DFT results

Crystal & Space group & Functional & Remark & Formation energy from the elements [eV per atom] & expt. \\
\hline
TlLaSTe & R3m & vdW-DF3-opt2 & - & -1.38 & - \\
AgHfTi & P4/nmm, #129 & DFT-HSE06 & - & -0.06 & - \\
AcLi$_{2}$NaP$_{2}$ & P-3m1, #164 & SCAN+rVV10 & doubtful: the cell isn't fully relaxed & -1.06 & - \\
Br$_{3}$ClSb$_{4}$Se$_{4}$ & Cm, #8 & rVV10 & - & -0.58 & - \\
O$_{4}$SiZn$_{2}$ & I-42m, #121 & DFT-PBEsol & - & -2.06 & O4SiZn2 (R-3): formation enthalpy = -1636.7 kJ/mol (298 K) \\
CuCdGaS3 & Cm & SCAN & doubtful: it includes the strain energy of another functional's geometry & -0.69 & - \\
Ca$_{5}$Mg & P-62m, #189 & DFT (LDA) & doubtful: it includes the strain energy of another functional's geometry & 0.01 & - \\
Ga$_{6}$InP$_{7}$ & I-4m2, #119 & PET-MAD-S 1.6 (machine-learned potential) & - & -0.49 & - \\
B$_{2}$Ti$_{2}$W & P4/mbm, #127 & DFT-HSE06 & doubtful: it includes the strain energy of another functional's geometry & -0.71 & - \\
ScPdNiGa & F-43m & DFT-PBEsol & - & -0.71 & - \\
Al4 C2 Fe3 Mn1 Y2 & Fmmm & PET-OMat-S (machine-learned potential) & - & -0.36 & - \\
CsF$_{4}$TlZn & I4mm, #107 & PET-MAD-S 1.6 (machine-learned potential) & - & -2.56 & - \\
CaAl2O4 & P21/m & DFT-PBEsol & - & -3.13 & CaAl2O4 (orthorhombic): formation enthalpy = -2326 kJ/mol \\
N$_{4}$Nb$_{2}$TaZr & P4mm, #99 & DFT-PBEsol & - & -1.33 & - \\
Ag$_{3}$CuIn$_{2}$ & Pm, #6 & DFT-r2SCAN & - & 0.00 & - \\
Mo$_{3}$NiSe$_{8}$ & R-3, #148 & DFT (LDA) & doubtful: it includes the strain energy of another functional's geometry & -0.17 & - \\
GeIn$_{5}$ & Cmmm, #65 & DFT-r2SCAN & - & 0.11 & - \\
Al$_{5}$As$_{3}$InP$_{3}$ & P3m1, #156 & DFT-HSE06 & - & -0.60 & - \\
Ag$_{2}$Au$_{2}$CaSi$_{4}$Sr & C222, #21 & DFT (LDA) & - & -0.49 & - \\
Na$_2$CoSnO$_4$ & P2/m & optB86b-vdW & doubtful: it includes the strain energy of another functional's geometry & -1.62 & - \\
Ga$_{5}$N$_{4}$P & R3m, #160 & DFT-HSE06 & - & -0.35 & - \\
AsB$_{4}$PSb$_{2}$ & Amm2, #38 & DFT-PBEsol & - & 0.17 & - \\
AgIn3Sb2Te2 & P-4m2 & SevenNet-0 (machine-learned potential) & - & -0.21 & - \\
AuIn2Sn2Sb & R-3m & DFT-HSE06 & doubtful: it includes the strain energy of another functional's geometry & 0.00 & - \\